DFT results

## HfZrO4 (Pc), W on Hf's site next to interstitial O, polar orthorhombic phase, Hf and Zr in alternate (001) planes, charge -2, spin 1, about C1 symmetry, nucleus: Zr with 8 O at 2.06 to 2.87 Å, 3.51 Å from the atom with the most spin
PBEsol on HSE06 geometries results
remark: not checked against measurements
quadrupole interaction constant eQV_zz/h for zirconium-91: -17.6 MHz

## m-zirconia, complex of Sc at the Zr position and a H interstitial defect, charge -1, spin 1/2, about C1 symmetry, nucleus: Zr with 7 O at 2.04 to 2.29 Å, 3.39 Å from the atom with the most spin
DD-PBE0 on HSE06 geometries results
remark: not checked against measurements; this charge is never the stable one
quadrupole interaction constant eQV_zz/h for zirconium-91: -20.8 MHz

## AlN (aluminum nitride), complex of Zr at the Al position and an Al vacancy defect, charge -1, spin 1/2, about C1 symmetry, nucleus: Zr with 5 N at 1.93 to 2.52 Å, part of the defect, 4.27 Å from the atom with the most spin
HSE06 results
remark: the sign means little, as η is near 1
quadrupole interaction constant eQV_zz/h for zirconium-91: -40.1 MHz
η_Q: 0.95

## zircon-type ZrSiO4, complex of F at the O position and P at the Si position, charge -1, spin 1/2, about C1 symmetry, nucleus: Zr with 1 F at 2.10 Å and 7 O at 2.17 to 2.33 Å, 3.47 Å from the atom with the most spin
r2SCAN on HSE06 geometries results
remark: not checked against measurements; this charge is never the stable one
quadrupole interaction constant eQV_zz/h for zirconium-91: -33.6 MHz

## ferroelectric orthorhombic hafnium oxide, complex of Zr at the Hf position and interstitial O, charge +1, spin 1/2, about C1 symmetry, nucleus: Zr with 8 O at 2.05 to 2.30 Å, part of the defect, 2.2 Å from the atom with the most spin
DD-PBE0 on HSE06 geometries results
remark: this charge is never the stable one; the electron may be partly the host's own
quadrupole interaction constant eQV_zz/h for zirconium-91: 36.7 MHz
Voronoi spin population of the atom: -0.008 electrons

## hexagonal La2O3 (P-3m1), F on O's site next to Zr on La's site, charge -1, spin 1/2, on the O site with 6 La at a mean 2.73 Å, about C1 symmetry, nucleus: Zr with 5 O at 2.05 to 2.20 Å, part of the defect, 4.22 Å from the atom with the most spin
r2SCAN on HSE06 geometries results
remark: the cell is far too small for this state
quadrupole interaction constant eQV_zz/h for zirconium-91: -71.8 MHz
Voronoi spin population of the atom: 0.005 electrons